First-principles data

Compound	Symmetry	Case	Functional	Remark	Calculated band gap [eV]	measured
(0 0 1)-oriented orthorhombic Ag2GeK2S4 surface	Fddd, #70	10.4 Å film	HSE12s	-	3.29	-
Ba2Y2Bi2S	I4/mmm	(100) surface, 7.7 Å film	HSE06	-	0.00	-
rhombohedral AgCu2Sr	R3m, #160	-	r²SCAN	-	0.00	-
NbMn2	P63/mmc	(10-10) surface, 4.1 Å film	PBEsol	-	0.00	-
monoclinic ordered W0.5Mo0.5S0.5Se1.5	Pm, #6	two-dimensional structure, 1 layer	HSE06@PBE	-	1.97	-
(10-11)-oriented rhombohedral Mn7Zr6 surface	R-3m, #166	12.5 Å film	r²SCAN	-	0.00	-
tetragonal ordered Ba0.5Sr0.5Ca2PSb	I4mm, #107	-	SCAN+rVV10	-	1.90	-
orthorhombic CoMo2Ta6W3	Immm, #71	-	HSE06	-	0.00	-
(0 1 0)-oriented orthorhombic K2PdS2 surface	Cmc2_1, #36	17.2 Å film	HISS+SOC	-	1.82	-
(0 0 1)-oriented monoclinic BiLaO4 surface	C2/c, #15	10.3 Å film	r2SCAN+D3(BJ)-ATM	-	1.12	-
cubic Laves phase Cr2Nb	-	-	HSE12s	-	0.00	-
YB6	Pm-3m	(110) surface, 8.6 Å film	HISS	-	0.00	-
Y2ScAlO6	R-3	(11-20) surface, 10.9 Å film	PBEsol	-	3.74	-
trigonal Br6LaPu	P-3, #147	-	r²SCAN	doubtful	0.00	-
(0 1 0)-oriented orthorhombic AsLaS surface	Pnma, #62	9.8 Å film	PBEsol	-	0.00	-
(0 0 1)-oriented orthorhombic BCMo2 surface	Cmcm, #63	9.1 Å film	PBEsol	-	0.00	bulk BCMo2 (Cmcm): band gap = 0 eV (a metal, no gap)
(1 0 0)-oriented tetragonal CuInPt2 surface	I4/mmm, #139	8.1 Å film	HSE06	-	0.00	-
(1 0 0)-oriented tetragonal AuCu2Zn surface	I-4m2, #119	3.8 Å film	HSE06	-	0.00	-
IrF4	Fdd2	(010) surface, 9.5 Å film	HSE06	-	0.81	-
tetragonal Mo2Zr3	I4/mmm, #139	-	PBEsol	doubtful: it relaxed to a cell whose proportions differ from the given one's by over 8%	0.00	-
TaCoGe	P-43m	-	PBEsol	-	0.00	-
tetragonal FeNbNi2	I4/mmm, #139	-	optB86b-vdW	-	0.00	-
MnPt6Zn5	Cmmm	-	PBEsol+DMFT	not the ground state	0.00	-
Al2Te5	Cmc21	-	r2SCANh	-	1.71	-
orthorhombic BrF2K3	Immm, #71	-	HSE06	-	5.84	-
monoclinic BiIn6S12Sb	Pm, #6	-	GW (G0W0 from r2SCAN)	doubtful: the step to a band edge, which was taken from another method's bands, may not hold here	2.37	-
tetragonal AgNaS4SnZn	I-4, #82	-	r2SCAN0	-	3.04	-
(11-20)-oriented rhombohedral AgCu4Pt2 surface	R3m, #160	6.7 Å film	HSE06	-	0.00	-
(1 0 0)-oriented tetragonal CoFeSi2Sr surface	I-4m2, #119	7.9 Å film	HSE06	-	0.00	-
(1 0 0)-oriented monoclinic CrNi3Pt surface	C2/m, #12	6.3 Å film	HSE06	-	0.00	-
(1 1 0)-oriented tetragonal AlFe2Si surface	P4/mmm, #123	11.8 Å film	PBEsol+DMFT	-	0.00	-
tetragonal CoHfPt2	I4/mmm, #139	-	PBEsol	-	0.00	-